Q: What does r2SCAN meta-GGA give for parkerite-type Bi₂Pd₃Se₂?
A: The shortest distance from Bi to its first shell of neighbours is 2.787 Å and the longest distance from Bi to its first shell of neighbours is 3.067 Å.

Task: estimate the DFT (PBEsol) result for BiCa₂Sb₃Sn₄ [Pm].
Answer: shortest distance from Bi to its first shell of neighbours 3.221 Å and longest distance from Bi to its first shell of neighbours 3.764 Å